- AgTePSe (R3m): PET-MAD-S 1.6 (machine-learned potential) formation energy 0.14 eV/atom
- copper aluminum sulfide Cu₃AlS₄ (I4̄2m, #121): GGA-PBEsol formation energy -0.53 eV/atom
- Cs2PdTe2 (Immm): GGA-PBEsol formation energy -0.82 eV/atom
- lead tin zinc sulfide PbSnZn₂S₄ (R3m, #160): SevenNet-l3i5 (machine-learned potential) (remark: doubtful: it relaxed to a cell whose proportions differ from the given one's by over 8%) formation energy -0.48 eV/atom
- intermetallic V₅WFe₄ (P4/mmm, #123): r²SCAN (remark: doubtful) formation energy -0.05 eV/atom
- NiPb4 (P3121): HSE formation energy 0.05 eV/atom
- ruthenium germanide RuGe₂ (I4/mcm, #140): r²SCAN-L formation energy -0.07 eV/atom
- intermetallic Sc₅Co (C2/m, #12): GAM (remark: doubtful: it includes the strain energy of another functional's geometry) formation energy 0.02 eV/atom